Computed values

formula, space group, system, functional, result
Hf3TiS5Se3, Cm, -, PET-MAD-S 1.6+D3(BJ) (machine-learned potential), ΔE_f -1.7 eV per atom
RhAsS(001) surface, P213, film thickness 11.5 Å, HSE06, VBM depth below vacuum 5.4 eV
AgCu(100) surface, P4/nmm, film thickness 8.5 Å, EAM (force field), surface energy σ 1.2 J m-2
NbRhNi, Amm2, "(100) surface, 17.3 Å film", r²SCAN, surface energy σ 2.5 J m-2